Calculated properties

* Li2PtIn (F-43m): DFT-PBE elastic constant C44 42.97 GPa, Poisson's ratio (Hill average) 0.367
* TiNb2TaO8 (Pm): DFT-PBEsol formation energy -2.8 eV per atom